{"compound": "AlGa5P5As", "space_group": "Pm, monoclinic", "system": "Zn-for-Ga substitution (site 1 of 5), site fraction 1/10", "method": "MACE-MPA-0+D3(BJ) (machine-learned potential)", "substitutional energy [eV]": 0.43}
{"compound": "Ni3CoSi8", "space_group": "Pm-3m, cubic", "system": "Ge-for-Si substitution, site fraction 1/16", "method": "DFT (PBE)", "substitutional energy [eV]": 0.59}
{"compound": "rhombohedral perovskite NbKO3", "system": "Ca-for-K substitution, site fraction 1/7", "method": "DFT (PBEsol)", "remark": "doubtful", "substitutional energy [eV]": -2.02}
{"compound": "TaYC2", "space_group": "R-3m, rhombohedral", "system": "Hf-for-Ta substitution, site fraction 1/7", "method": "DFT-LDA", "substitutional energy [eV]": 0.02}
{"compound": "TiZrSr2O6", "space_group": "I4/m, tetragonal", "system": "Ta-for-Zr substitution, site fraction 1/4", "method": "SevenNet-l3i5 (machine-learned potential)", "substitutional energy [eV]": 0.99}
{"compound": "Cu3NbSe4", "space_group": "P-42m", "system": "Ta substituting for Nb, under -3% of biaxial strain in the (001) plane (on the ordered crystal's own axes), 1 in 4", "method": "rev-vdW-DF2", "remark": "doubtful: it includes the strain energy of another functional's geometry", "substitutional energy [eV]": 0.00}
{"compound": "SnSrO3", "space_group": "Imma, orthorhombic", "system": "Bi-for-Sn substitution, site fraction 1/6", "method": "DFT (PBEsol)", "substitutional energy [eV]": 2.69}
{"compound": "InGaSSe", "space_group": "R3m", "system": "Zn substituting for In, 1 in 7", "method": "DFT-LDA", "remark": "doubtful: it includes the strain energy of another functional's geometry", "substitutional energy [eV]": 0.44}